Computed values

According to LDA (VWN), SrPb (P4/mmm, #123) has a DOS within ~0.4 eV of E_F of 0.464 states/eV per atom. According to PBEsol, L12 PtAu3 has a DOS within ~0.4 eV of E_F of 0.446 states/eV per atom, a shear modulus (VRH average) of 25.64 GPa, a Young's modulus E in the Hill approximation of 73.77 GPa, a largest normal-mode wavenumber at the simulation cell's Brillouin-zone center of 163.4 cm-1, a ΔE_mix vs. Fm-3m Pt and Fm-3m Au of 36.86 meV/atom and a ν_VRH of 0.439.